At the RPBE//rev-vdW-DF2 level, *COOH → *CO₂ + *H over Ru(101̄5) (remark: not checked against measurements) shows a reaction energy with each species adsorbed separately of -0.18 eV.

At the r2SCAN+rVV10 level, the reaction Si-C + H2 → Si-H + H-C of one molecule with one Si-C bond in amorphous SiBCN with 8% H (modelled as Si28B24N54C8H10) (at one 1.82 Å bond picked for a low transition state, with the attacked Si bonded to 3 N and 1 C, and the leaving C to 1 B and 2 Si at angles of 106° and 133° to the bond) (remark: this method missed its lab check on reaction energies; the glass is a bond-switching model; other bonds change too; this glass's gap and easiest reactions may be those of defects; the attacked bond doesn't fully break; counted from a lower form of the glass) shows a ΔE_r with respect to the isolated gas molecule and the empty glass host (exothermic if < 0) of 0.30 eV.

At the ωB97M(2)//PBE0-D3(BJ) level, the gas-phase reaction CuCp(vtms) → CuCp + SiMe3(vinyl) (vtms: vinyltrimethylsilane) (remark: this method missed its lab check) shows a bond dissociation enthalpy at 298 K of 213.4 kJ mol⁻¹.

According to HSE06, a defect pair of the Si vacancy and a H interstitial (V(Si)–Hᵢ) in 4H-SiC [#186] (4H polytype, charge -2, spin 1/2, on the quasi-cubic site of Si, about C1 symmetry, nucleus: Si with 4 C at 1.83 to 1.90 Å, 1.83 Å from the atom with the most spin, the higher in isotropic coupling's size of 2 such) (remark: the isotropic part lacks core polarization) has a Si-29 contact hyperfine constant of 33.1 MHz and a b(²⁹Si) (A∥ = a + 2b) of 0.62 MHz.